formula & space group & functional & remark & formation energy per atom [eV atom⁻¹] & observed \\
\hline
TiRuV$_{2}$O$_{6}$ & R3, rhombohedral & LDA & doubtful: it includes the strain energy of another functional's geometry & -2.43 & - \\
V$_{4}$Co$_{4}$SnSi$_{3}$ & P$\bar{4}$3m, cubic & PET-OMat-S (machine-learned potential) & - & -0.40 & - \\
GdTh2Fe9 & R3m & PET-OMat-S (machine-learned potential) & - & -0.03 & - \\
ordered Ge$_{0.25}$Si$_{0.75}$ & Imm2, orthorhombic & r2SCAN & doubtful: it includes the strain energy of another functional's geometry & 0.03 & - \\
AlIn$_{5}$P$_{2}$As$_{3}$Sb & P1, triclinic & r2SCAN & - & -0.38 & - \\
Pd$_{2}$AuSn$_{2}$ & P3m1, trigonal & PET-OMat-S (machine-learned potential) & - & -0.39 & - \\
InGa$_{2}$B$_{3}$N$_{3}$P$_{3}$ & P31m, trigonal & PBE & - & -0.30 & - \\
Zn$_{2}$SnGeN$_{4}$ & Pc, monoclinic & r2SCAN & doubtful: it includes the strain energy of another functional's geometry & -0.19 & - \\
MnGaSn & P4/nmm & LDA & - & -0.02 & - \\
ordered NiGe$_{0.5}$Si$_{0.5}$ & Pmn2$_{1}$, orthorhombic & PBE & - & -0.40 & - \\
TiSnS$_{4}$ & C2/m, monoclinic & PBE+D3(BJ) & - & -0.89 & - \\
Ga$_{5}$AlP$_{6}$ & Cm, monoclinic & SevenNet-l3i5 (machine-learned potential) & - & -0.45 & - \\
CoCuSi2 & Pmn21 & PBEsol & doubtful: it includes the strain energy of another functional's geometry & -0.28 & - \\
FeCo5 & P-6m2 & PBEsol & - & 0.03 & - \\
SnGe2Si9 & Cm & PBEsol & - & 0.05 & - \\
beta-Ga$_{2}$O$_{3}$ & - & PBE & - & -1.80 & formation enthalpy = -260.3 kcal/mol, or -2.258 eV/atom (β, 298 K) \\